Simulation summary

r2SCAN run on Mg4La2PdAu in Amm2, orthorhombic, gold-site copper, 1-in-4 replacement finished: density of states within about 0.4 eV of the Fermi level = 0.570 states/eV per atom